Calculated properties

Sr6Si5N2 [Pmmn]
functional: DFT-r2SCAN
electric field gradient V<sub>zz</sub> at N: 1.61 ×10²¹ V/m²
asymmetry parameter of the electric field gradient at N: 0.71
absolute value of the nuclear quadrupole coupling constant of nitrogen: 0.795 MHz
highest nuclear quadrupole resonance frequency of nitrogen: 0.737 MHz

Tl2LaAcSe4 [P2/m]
functional: r²SCAN+rVV10
electric field gradient V<sub>zz</sub> at La: 3.53 ×10²¹ V/m²
asymmetry parameter of the electric field gradient at La: 0.17
absolute value of the nuclear quadrupole coupling constant of lanthanum: 17.6 MHz
highest nuclear quadrupole resonance frequency of lanthanum: 3.76 MHz
electric field gradient V<sub>zz</sub> at Ac: 9.81 ×10²¹ V/m²
asymmetry parameter of the electric field gradient at Ac: 0.29

Ag3Sc3HfTe8 [R-3m]
functional: r²SCAN+rVV10
electric field gradient V<sub>zz</sub> at Ag: 0.58 ×10²¹ V/m²
asymmetry parameter of the electric field gradient at Ag: 0.78
electric field gradient V<sub>zz</sub> at Sc: -0.57 ×10²¹ V/m²
asymmetry parameter of the electric field gradient at Sc: 0.13
absolute value of the nuclear quadrupole coupling constant of scandium: 3.02 MHz
highest nuclear quadrupole resonance frequency of scandium: 0.646 MHz

BaSrLaWO6 [P222]
functional: r²SCAN+U
electric field gradient V<sub>zz</sub> at La: 4.73 ×10²¹ V/m²
asymmetry parameter of the electric field gradient at La: 0.34
absolute value of the nuclear quadrupole coupling constant of lanthanum: 23.5 MHz
highest nuclear quadrupole resonance frequency of lanthanum: 4.99 MHz
electric field gradient V<sub>zz</sub> at W: 14.9 ×10²¹ V/m²
asymmetry parameter of the electric field gradient at W: 0.61

KCu<sub>3</sub>Se<sub>2</sub> [C2/m]
functional: DFT-r2SCAN
electric field gradient V<sub>zz</sub> at K: -1.14 ×10²¹ V/m²
asymmetry parameter of the electric field gradient at K: 0.09
absolute value of the nuclear quadrupole coupling constant of potassium: 1.66 MHz
highest nuclear quadrupole resonance frequency of potassium: 0.833 MHz

Cs2KTlCl6 [Fm-3m]
functional: r²SCAN+rVV10
electric field gradient V<sub>zz</sub> at Cs: 0.00 ×10²¹ V/m²
electric field gradient V<sub>zz</sub> at K: 0.00 ×10²¹ V/m²
electric field gradient V<sub>zz</sub> at Tl: 0.00 ×10²¹ V/m²
electric field gradient V<sub>zz</sub> at Cl: 12.0 ×10²¹ V/m²
asymmetry parameter of the electric field gradient at Cl: 0.00
absolute value of the nuclear quadrupole coupling constant of chlorine: 23.7 MHz

Nb4InGeC2 [P-6m2]
functional: DFT-r2SCAN
electric field gradient V<sub>zz</sub> at In: -21.1 ×10²¹ V/m²
asymmetry parameter of the electric field gradient at In: 0.00
absolute value of the nuclear quadrupole coupling constant of indium: 393 MHz
highest nuclear quadrupole resonance frequency of indium: 65.5 MHz
electric field gradient V<sub>zz</sub> at Ge: -14.0 ×10²¹ V/m²
asymmetry parameter of the electric field gradient at Ge: 0.00

ErOs2Si2 [I4/mmm]
functional: DFT-r2SCAN
electric field gradient V<sub>zz</sub> at Si: 1.36 ×10²¹ V/m²
asymmetry parameter of the electric field gradient at Si: 0.00